Computed values

monoclinic Ti8Al4C3N in P2/m, no. 10, neutral vacant Al site (site 2 of 2), 32-site supercell by DFT-r2SCAN -> mean radial displacement of the defect's first coordination shell (positive outward) 0.003 Å, maximum atomic displacement in the host lattice 0.031 Å
monoclinic K2CdN12 in C2/m, no. 12, neutral vacant K site, 45-atom supercell, elemental reference states by SevenNet-l3i5 (machine-learned potential) -> formation enthalpy 3.16 eV